Computed values

Calculations on cyclo[C(CH2)CCHCHCH] adsorbed on Sc/Si-terminated ScSi(010) (axes c < a < b) with rev-vdW-DF2 yield an adsorbate net charge from Bader charge analysis of -1.77 e, a ΔΦ_ads at an area of 1.16 nm² per adsorbate of 0.63 eV and a highest adsorbate normal-mode frequency (harmonic approximation) of 3113 cm⁻¹.
Calculations on the elementary reaction HN(CH3)2* → N(CH3)2* + H* on Si-terminated MoSi2(112) (tetragonal phase) at a preadsorbed Si coverage of 14.5 nm⁻² (1.24 nm² cell) with harmonic transition-state theory on optB88-vdW//rev-vdW-DF2 (remark: the same calculation in rev-vdW-DF2 missed its lab check on clean surfaces' barriers; the layer is metastable) yield a log10 of the reverse rate constant in s⁻¹ at 300 °C, per site at unit coverages of -0.5 and a log₁₀ of the surface reaction probability per collision from the gas phase at 300 °C of 0.0.
Calculations on an O atom (bonded to 1 In, 1 Ga and 1 Zn; 3.40 Å from the defect) at an O vacancy holding one H (charge +1; as H on metal; the missing O was bonded to 2 In, 1 Ga and 1 Zn; nearest metals Ga at 1.7 Å, In at 2.1 Å, In at 2.6 Å, Zn at 2.6 Å and Ga at 3.7 Å) in amorphous oxide with a metal composition of In:Ga:Zn = 1:3:2 with LAK on r2SCAN geometries (remark: such values missed their lab check; a learned potential made the glass) yield a ¹⁷O NMR quadrupolar coupling parameter C_Q of 4.68 MHz.
With ωB97X-D3(BJ), we obtain for the gas-phase reaction WCl5 + HOSiH2OSiH2OH → W(OSiH2OSiH2OH)Cl4 + HCl (second reactant: a molecular model of a pair of neighbouring silanols; surface modeled: silica) a reacting W-Cl bond length in reactant 1 of 2.30 Å, a first-reactant Mayer bond order for the W–Cl bond that undergoes reaction of 1.10, a Hirshfeld atomic charge on tungsten in reactant 1 of 0.51 e, a R_H–O (reacting bond in reactant 2) of 0.97 Å and a Mayer bond order (MBO) of the reactive H–O bond in the second reactant of 0.93.
With rev-vdW-DF2, we obtain for *MoCl5 → *MoCl4 + *Cl on Mo(110) predosed with hydrogen to 5.3 atoms nm⁻² (1.12 nm² cell) (remark: this method missed its lab check on clean surfaces' barriers; further bonds break past the saddle) an E_a,app (from the gas-phase reactant) of -6.39 eV.
With DFT-LDA, we obtain for indium-doped TiO2 anatase with interstitial hydrogen (2 In in place of Ti and 2 H_int in 8 formula units) (lowest arrangement found, stress-free, space group P1, the ideal anatase cell's axes a ≤ b, single domain at 0 K and fixed strain) (remark: the same calculation in r2SCAN+rVV10 missed its lab check) a lowest principal value of the static dielectric constant κ of 19.7, an intermediate principal static dielectric constant of 28.0 and an ε_static (largest eigenvalue) of 49.4.
With PBEsol on rescaled r2SCAN geometries, we obtain for H at a vacancy trap on the Al sublattice of vanadium aluminum carbide (P6_3/mmc, hexagonal) (H next to 3 V) (remark: not checked against measurements) a binding energy E_b between the vacancy and the H interstitial (zero-point vibrations omitted, positive if binding is favourable) of 1.02 eV and a trapping energy of interstitial hydrogen at the vacancy (positive if trapping is favourable, including r2SCAN zero-point energy) of 0.99 eV.
With r2SCAN with spin–orbit coupling, we obtain for Li2AgIn (F-43m, cubic) (remark: not checked against measurements) a ρ₀ × λ, isotropic constant electron mean free path of 9.83 ×10⁻¹⁶ Ω m².
Calculations on the reaction BH2OC(CF3)(CHC(CF3)(O))* → hfac* + BH2* on Rh(111) (hfac: hexafluoroacetylacetonate) with harmonic transition-state theory on r2SCAN+rVV10//rev-vdW-DF2 (remark: the same calculation in rev-vdW-DF2 missed its lab check on barriers; the barrier may be far too high, as the path may not begin at the reactant's lowest pose; the slab's lower magnetic state isn't used) yield a log10 of the reverse rate constant in s⁻¹ at 300 °C, per site at unit coverages of 7.4 and a log₁₀ of the surface reaction probability per collision from the gas phase at 300 °C of 0.0.
Calculations on gaseous WI5 (name: tungsten pentaiodide) with ωB97M-V//ωB97X-D3(BJ) (remark: not checked against measurements) yield an adiabatic electron affinity (AEA) of 3.98 eV.
With DFT (PBEsol), we obtain for diffusion of the Ni vacancy along the Σ9 (221)[1-10] symmetric tilt grain boundary in CsCl-type NiAl (remark: not checked against measurements) a segregation energy relative to the same defect in bulk NiAl (negative = favourable) of -0.12 eV.
With HISS, we obtain for an O vacancy near the interface of HfO2/SiO2 on Si(110) (2.5 Å into the amorphous SiO2 from interface 1, the upper (110) face of Si against SiO2, at a site bonded to 2 Si, Fermi level at the VBM of Si, against O2 molecules) (remark: one site in one model; not checked against measurements) a formation energy of the 0 charge state of 4.64 eV.
With PBE0-D3(BJ)//ωB97X-D3(BJ), we obtain for the vapor-phase conversion of Co(CO)3 and N2O to CoO(CO)3 and N2 via oxygen transfer (remark: the same calculation in ωB97M-V missed its lab check on activation energies; spin-contaminated) a transition-state enthalpy at 298 K (relative to the separated reactants, doublet path, step 2 of 2) of 92.6 kJ/mol.
Calculations on an amorphous oxide with a metal composition of In:Ga:Zn = 5:1:3 (defect-free, quenched sample 3) with LAK ΔSCF on r2SCAN geometries (remark: such values missed their lab check; a learned potential made the glass) yield a change in the mean O 1s − In 3d binding energy difference relative to crystalline In2O3 of -0.01 eV, a Δ(ΔBE) vs. crystalline β-Ga2O3 (mean O 1s BE minus mean Ga 2p BE) of -0.25 eV and a change in the mean O 1s − Zn 2p binding energy difference relative to crystalline ZnO of -0.37 eV.
Calculations on La3Se4 (I-43d, cubic) (r2SCAN structure) with DFT (PBEsol) (remark: without dispersion, so weakly bound layers or chains may lie too far apart) yield a ⟨v_F⟩ of 2.05 ×10⁵ m/s.
Calculations on gaseous SnCl2I2⁻ (doublet, anion of: dichlorodiiodotin) with ωB97X-D3(BJ) yield a Sn–Cl distance (center to ligand) of 2.391 Å, a Sn–I distance (center to ligand) of 2.838 Å, a chlorine–tin–chlorine angle of 99 deg, an angle Cl-Sn-I of 102 deg and an iodine–tin–iodine angle of 143 deg.
With r2SCAN+rVV10, we obtain for the removal of one surface atom as TaO2(g) on initially bare cubic TaN(100), after replacing 10.4 N per nm² by O (0.77 nm² cell) (remark: not checked against measurements; a rebuilt layer, which a real surface needn't reach; an upper bound; its electronic state is in doubt; r2SCAN+rVV10's magnetism here may be an artefact; the starting surface has a lower form) a ΔE_removal at the most favorable site found, with any ligands drawn from the surface of 9.96 eV.
Calculations on the reaction O-H* + MoCl5 → O-MoCl4* + HCl at a full inhibitor layer of (3-aminopropyl)triethoxysilane (bound by APTES + H* → SiC7H18NO2* + C2H6O; 1.4 per nm²) on a-SiO2 with a surface OH coverage of 4.1 per nm² (1.45 nm² cell) with r2SCAN+rVV10 (remark: not checked against measurements; one patch of a glass that a learned potential made; the slab has a lower form) yield a reaction energy before product desorption, relative to the separated reactants of 0.05 eV.
With PBEsol ΔSCF on r2SCAN+rVV10 geometries, we obtain for a Cl atom (in Cl3Ge; bonded to Ge; one of 3 alike) of reacted GeCl4 (split into Cl3Ge (on Si) and Cl (on Si)) on Si(100)-(2×1):H with H–Si–Si–H dimers (coverage 0.85 per nm²) (remark: not checked against measurements; other products may be lower) a Cl 2p3/2 core-electron binding energy shift (ΔCEBE) relative to Cl bound to Ge in an isolated GeCl4 molecule of -2.87 eV.
Calculations on a cluster of 5 Al atoms on a 4H-SiC(0001) surface whose top-layer Si atoms are each terminated by a single H (unreacted with the surface) with r2SCAN+rVV10 (remark: this method missed its lab check; a larger cell may hold a lower, longer shape; rests on an intact structure that is metastable against reacting with the surface) yield an energy of the heaped or upright form less the flat-lying form of -0.02 eV.
With r2SCAN + Landauer transport, we obtain for the hcp Ru(0001) / Sc-terminated CrB-type ScSi(010) junction (listed from the bottom up, matched at 9:4 surface cells, strained by up to 2.1%, close-packed rows parallel) (remark: this method missed its lab check on sharp joins of pure metals; an idealized interface; a lower structure may exist) a resistance-area product of 3.79 fΩ m², a mean electron reflection probability for incidence from the lower Ru of 89.6 %, an average reflection probability of electrons arriving from the overlying ScSi of 44.0 % and a ballistic Landauer conductance per unit area of 0.1763 ×10¹⁵ S/m².
Calculations on gaseous OsOCl2 (name: dichlorooxoosmium) with ωB97M-V//ωB97X-D3(BJ) (remark: not checked against measurements) yield a vertical IE of 9.37 eV, an AIE of 9.26 eV, a vertical electron affinity of 2.12 eV and an adiabatic electron affinity (AEA) of 2.43 eV.
Calculations on a gallium interstitial defect in m-zirconia (in the lowest form on its migration path) with DFT (PBEsol) (remark: a rival form or path lies close; not checked against measurements) yield a defect relaxation volume in charge state +1 at E_F = E_VBM of 12.3 Å3 and a defect relaxation volume in charge state +1 at E_F = E_CBM of 13.3 Å3.
With rev-vdW-DF2, we obtain for a bilayer of WSSe (S-W-Se from the bottom) on WSe2 in AbA AcA stacking (sites lettered from the bottom, anions in capitals, strained to a common lattice) (remark: not checked against measurements; sensitive to the choice of valence shells) an energy measured from that of the AbA BaB registry of 73.11 meV per unit cell and a perpendicular distance between facing atomic planes of neighbouring layers of 3.677 Å.
Calculations on the reaction SiI2* → SiI* + I* on Si-terminated C49-TiSi2(021) (axes a < c < b) with optB88-vdW//rev-vdW-DF2 (remark: the same calculation in rev-vdW-DF2 missed its lab check; an adsorbate has partly split; the saddle has no imaginary mode on a rigid slab) yield an activation energy (E_a) relative to the adsorbed reactant state of 0.00 eV.
Calculations on gaseous MgO (name: magnesium monoxide) with binary-encounter-Bethe (BEB) theory on Hartree-Fock orbitals with an ωB97M-V threshold (remark: not checked against measurements; spin-contaminated) yield a total electron-impact ionization cross section at 50 eV of 4.42 Å², a total electron-impact ionization cross section at 70 eV of 4.42 Å², a total electron-impact ionization cross section at 100 eV of 4.16 Å², a total electron-impact ionization cross section at 200 eV of 3.21 Å², a total electron-impact ionization cross section at 500 eV of 1.86 Å² and a total electron-impact ionization cross section at 1000 eV of 1.13 Å².
With r2SCAN with semicore states, we obtain for an O atom (bonded to 3 In and 1 Zn at 1.93 to 2.41 Å) in amorphous oxide with a metal composition of In:Ga:Zn = 2:1:2 (defect-free, quenched sample 2) (remark: such values missed their lab check; a learned potential made the glass) a ¹⁷O NMR quadrupolar coupling parameter C_Q of 3.68 MHz.
With r2SCAN+rVV10, we obtain for Cu_4 on clean Ge(100)-p(2×2) with buckled dimers (lowest form found, unreacted with the surface) (remark: this method missed its lab check) an energy per atom relative to the bulk metal of 0.75 eV, an average binding energy per atom of the supported cluster, free-atom reference (positive = bound) of 3.38 eV and an E_2 + E_2 − E_N (adsorbed clusters, N the total number of atoms) of -0.20 eV.
With ωB97M-V//ωB97X-D3(BJ), we obtain for the vapor-phase elimination of atomic O from NiO(OH) to give Ni(OH) (remark: not checked against measurements) a bond dissociation energy at 0 K of 3.69 eV.
Calculations on the reaction Hf(NMe2)4 → C8H23HfN4* + H* (by C-H scission; Hf(NMe2)4 = tetrakis(dimethylamido)hafnium) at a full inhibitor layer of iodoethane (bound by EtI → C2H4* + I* + ½ H2; 2.7 per nm²), less one molecule per cell, on clean (110) surface of tungsten (1.48 nm² cell, gas at 10 Pa) with transition-state theory on rev-vdW-DF2//r2SCAN+rVV10 (remark: not checked against measurements; assumes that the H is carried off; the inhibitors move aside, over an unknown barrier; the reference layer relaxed to a lower form; with estimated vibrations) yield a log10(net TOF / s⁻¹) at 150 °C, without competing reactions of -5.5, a log10(net TOF / s⁻¹) at 250 °C, without competing reactions of -5.7 and a log10(net TOF / s⁻¹) at 350 °C, without competing reactions of -5.9.
With r2SCAN meta-GGA, we obtain for osmium substituting for aluminum in α-alumina (net spin 2 μB at charge +1 and 1 μB at charge 0) an offset ΔQ of the potential energy curve minima for charge states +1 and 0 of 0.96 amu^½ Å and a largest single-atom relaxation between charge states +1 and 0 of 0.09 Å.
With scalar-relativistic MP2, we obtain for an isolated pair of neutral Sr and Os atoms (lowest electronic state found, head-on collision, by centre-of-mass energy) (remark: not checked against measurements; lacks spin-orbit coupling, which matters here) a closest-approach distance at 100 eV of 1.167 Å.